DFT results

The (11-20) surface of InAlAs2 (P3m1) (10.4 Å film) was studied in MS2, where its ionization potential (IP) equals 5.30 eV.
Within vdW-DF-cx, the (11-20) surface of CdZnS2 (R3m) (7.9 Å film) is found to have an ionization potential (IP) of 6.10 eV.
The (100) surface of BaZnPF (P4/nmm) (8.3 Å film) was studied in r²SCAN, where its ionization potential (IP) equals 3.93 eV.
The (11-20) facet of ordered Mg0.5Zn0.5O (P3m1, #156) (9.8 Å thick film) was studied in HSE06@PBE, where its ionization potential (IP) equals 7.24 eV.
A (110) slab of AlP (≈10-Å-thick layer) was studied in PBE, where its ionization potential (IP) equals 5.73 eV.
A nanosheet of α-Pb3SO6 (2-layer slab) was studied in rev-vdW-DF2, where its ionization potential (IP) equals 6.70 eV.
The (110) facet of PbSnO2 (Imma, #74) (3.9 Å thick film) was studied in PBE, where its ionization potential (IP) equals 4.91 eV.
A nanosheet of ordered In0.5Ga0.5Se (P-3m1, #164) (3-layer slab) was studied in PBEsol+D3(BJ) (remark: doubtful), where its ionization potential (IP) equals 5.57 eV.
A nanosheet of ordered Mg0.5Zn0.5Cl2 was studied in r²SCAN, where its ionization potential (IP) equals 8.30 eV.
Within LDA, the (010) facet of SrF2 (Pnma, #62) (7.5 Å thick film) is found to have an ionization potential (IP) of 7.65 eV. Experiment gives SrF2 (Fm-3m) an ionisation energy of 10.96 eV (printed as work function, Fermi energy plus half the gap).
Within PBEsol+D3, the (0001) facet of quartz-type GeO2 (7.5 Å thick film) is found to have an ionization potential (IP) of 8.12 eV.
The (100) facet of β-Ga2O3 (C2/m, #12) (6.0 Å thick film) was studied in HSE06@PBE, where its ionization potential (IP) equals 8.41 eV.
The (11-20) facet of Ga2AlN3 (P3m1, #156) (4.8 Å thick film) was studied in PBE, where its ionization potential (IP) equals 5.39 eV.
Within LDA, the (100) facet of LaCuOS (P4/nmm, #129) (3.9 Å thick film) is found to have an ionization potential (IP) of 4.49 eV.
Within RPBE, a nanosheet of ordered HfSTe0.5Se0.5 is found to have an ionization potential (IP) of 5.08 eV.
A nanosheet of TiS2 (P63/mmc, #194) (2-layer slab) was studied in HSE06, where its ionization potential (IP) equals 7.09 eV.